First-principles data

crystal, symmetry, method, remark, energy of mixing from ZrNb5Ir2 and ZrV5Ir2 in the P-4m2 structure [meV/atom]
monoclinic ZrNb₂V₃Ir₂, #5, MS1, doubtful: it includes the strain energy of another functional's geometry, 15.35